First-principles data

Task: estimate the PBEsol result for a neutral vacancy on the hafnium sublattice in CHfN2Ti2 (space group #107) (30-atom supercell, elemental reference states).
Answer: defect formation enthalpy ΔH_f 4.72 eV

Q: What does MACE-MPA-0+D3(BJ) (machine-learned potential) give for the neutral boron self-interstitial in BN2Na3 (space group #14) (24-atom supercell, elemental reference states)?
A: The defect formation enthalpy ΔH_f is 2.23 eV.

Task: estimate the PET-MAD-S 1.6 (machine-learned potential) result for a neutral Te-on-Se antisite in a sheet of GeSb2SeTe3 (28-atom cell, from the pure elements).
Answer: defect formation enthalpy ΔH_f 0.11 eV

Q: What does PBE give for a neutral P-on-As antisite in In2PAs (space group R3m) (28-atom cell, from the pure elements)?
A: The defect formation enthalpy ΔH_f is 0.00 eV.

Q: What does PBE give for a neutral O interstitial in ZrTa4C5 (space group C2/m) (30-atom cell, from the pure elements) (remark: doubtful: it includes the strain energy of another functional's geometry)?
A: The defect formation enthalpy ΔH_f is 1.81 eV.

Task: estimate the SCAN result for a neutral vacancy on the nitrogen sublattice (next to 1 Al, 1 Ga and 2 Sc) in ordered Sc0.25Ga0.25Al0.5N (space group #6) (32-atom supercell, elemental reference states) (remark: doubtful: it includes the strain energy of another functional's geometry).
Answer: defect formation enthalpy ΔH_f 3.87 eV

Task: estimate the PBE result for a neutral W vacancy (next to 2 Ge and 4 Si) in W2SiGe (space group Pmm2) (32-atom cell, from the pure elements).
Answer: defect formation enthalpy ΔH_f 1.88 eV

Q: What does optB88-vdW give for a neutral vacancy on the tellurium sublattice (site 3 of 4) in BiSb3Se2Te4 (space group #8) (30-atom supercell, elemental reference states) (remark: doubtful: it includes the strain energy of another functional's geometry)?
A: The defect formation enthalpy ΔH_f is 1.38 eV.

Q: What does PBEsol give for the neutral nitrogen self-interstitial in CCrMoN (space group #187) (32-atom supercell, elemental reference states)?
A: The defect formation enthalpy ΔH_f is 3.69 eV.

Task: estimate the LDA result for a neutral O interstitial in WMo3N4 (space group P-3m1) (32-atom cell, from the pure elements) (remark: doubtful).
Answer: defect formation enthalpy ΔH_f 2.91 eV

Task: estimate the TPSS result for a neutral hydrogen interstitial defect in ordered Zn2Sn0.5Si0.5O4 (space group #82) (28-atom supercell, elemental reference states) (remark: doubtful: it includes the strain energy of another functional's geometry).
Answer: defect formation enthalpy ΔH_f 0.87 eV

Q: What does PBEsol give for the neutral aluminum self-interstitial in layered hexagonal AlN (48-atom cell, N-rich growth conditions)?
A: The defect formation enthalpy ΔH_f is 13.69 eV.

Q: What does optB88-vdW give for a neutral antimony-on-bismuth antisite defect in BiSb (space group #160) (32-atom cell, Bi-rich growth conditions) (remark: doubtful: it includes the strain energy of another functional's geometry)?
A: The defect formation enthalpy ΔH_f is -0.11 eV.

Q: What does PBEsol give for a neutral Y interstitial in Y2GaInN4 (space group R-3m) (32-atom cell, from the pure elements)?
A: The defect formation enthalpy ΔH_f is 1.07 eV.

Task: estimate the PBEsol result for a neutral zinc-on-magnesium antisite defect in MgO3Zn2 (space group #44) (+1% biaxial strain in the (100) plane (cubic {110}), 30-atom supercell, referenced to the pure elements).
Answer: defect formation enthalpy ΔH_f 2.40 eV

Task: estimate the r²SCAN result for a neutral vacancy on the bromine sublattice in a sheet of Br2Ca2CuO2 (28-atom supercell, elemental reference states) (remark: doubtful).
Answer: defect formation enthalpy ΔH_f 2.78 eV

Q: What does PBE give for a neutral copper interstitial defect in ordered Sc0.5Al0.5N (space group #156) (36-atom supercell, elemental reference states)?
A: The defect formation enthalpy ΔH_f is 4.01 eV.

Task: estimate the MACE-MPA-0 (machine-learned potential) result for a neutral vacancy on the molybdenum sublattice (next to 9 Al and 3 Cu) in Al7CuMo2Ta (space group #8) (33-atom supercell, elemental reference states).
Answer: defect formation enthalpy ΔH_f 0.78 eV

Task: estimate the r²SCAN+D3(BJ) result for a neutral hydrogen interstitial defect in ordered In0.5Ga0.5Se (space group #164) (32-atom supercell, elemental reference states).
Answer: defect formation enthalpy ΔH_f 1.47 eV

Task: estimate the LDA result for a neutral phosphorus-on-aluminum antisite defect in ordered AlP0.5As0.5 (space group #166) (52-atom supercell, elemental reference states) (remark: doubtful: it includes the strain energy of another functional's geometry).
Answer: defect formation enthalpy ΔH_f 1.01 eV

Q: What does r²SCAN+D3(BJ)-ATM give for a neutral titanium-on-tin antisite defect (next to 6 S) in S3SeSnTi (space group #156) (36-atom supercell, elemental reference states) (remark: doubtful: it includes the strain energy of another functional's geometry)?
A: The defect formation enthalpy ΔH_f is -2.45 eV.

Q: What does PBEsol give for a neutral xenon interstitial defect in Al2GaScSe6 (space group #146) (40-atom supercell, elemental reference states)?
A: The defect formation enthalpy ΔH_f is 4.70 eV.

Task: estimate the PET-MAD-S 1.6 (machine-learned potential) result for a neutral lead-on-selenium antisite defect in rock salt PbSe (32-atom cell, Se-rich growth conditions).
Answer: defect formation enthalpy ΔH_f 4.04 eV

Task: estimate the PBEsol result for a neutral vacancy on the oxygen sublattice (2-fold site) in Al2B2O7Sr (space group #155) (36-atom supercell, elemental reference states) (remark: doubtful).
Answer: defect formation enthalpy ΔH_f 5.59 eV

Task: estimate the PBEsol result for a neutral vacancy on the carbon sublattice (next to 2 Hf and 4 Ti) in ordered Hf1.5Ti1.5CN2 (space group #8) (36-atom supercell, elemental reference states).
Answer: defect formation enthalpy ΔH_f 1.47 eV

Task: estimate the vdW-DF-C09 result for a neutral vacancy on the manganese sublattice in L10 GaMn (space group #123) (32-atom cell, Ga-rich growth conditions) (remark: doubtful: it includes the strain energy of another functional's geometry).
Answer: defect formation enthalpy ΔH_f 0.57 eV

Task: estimate the vdW-DF2 result for a neutral vacancy on the sulfur sublattice in ordered GaTe0.75S0.25 (space group #156) (32-atom supercell, elemental reference states) (remark: doubtful: it includes the strain energy of another functional's geometry).
Answer: defect formation enthalpy ΔH_f 2.71 eV

Task: estimate the PBEsol result for a neutral cadmium-on-selenium antisite defect in zinc blende CdSe (space group #216) (32-atom cell, Cd-rich growth conditions).
Answer: defect formation enthalpy ΔH_f 2.54 eV

Q: What does PET-OMat-S (machine-learned potential) give for a neutral Te vacancy in TaMo3S6Te2 (space group P-6m2) (36-atom cell, from the pure elements) (remark: doubtful: it includes the strain energy of another functional's geometry)?
A: The defect formation enthalpy ΔH_f is 1.32 eV.

Task: estimate the r²SCAN result for a neutral Cu vacancy in 2H-GaCuO2 (space group P63/mmc) (32-atom cell, from the pure elements).
Answer: defect formation enthalpy ΔH_f 1.17 eV

Task: estimate the AM05 result for a neutral lithium interstitial defect in ordered InGa0.5Al0.5O3 (space group #146) (40-atom supercell, elemental reference states) (remark: doubtful: it includes the strain energy of another functional's geometry).
Answer: defect formation enthalpy ΔH_f 0.19 eV

Task: estimate the LDA result for a neutral vacancy on the antimony sublattice (site 2 of 2) in GeSb2Se2Te2 (space group #160) (28-atom supercell, elemental reference states) (remark: doubtful: it includes the strain energy of another functional's geometry).
Answer: defect formation enthalpy ΔH_f 1.65 eV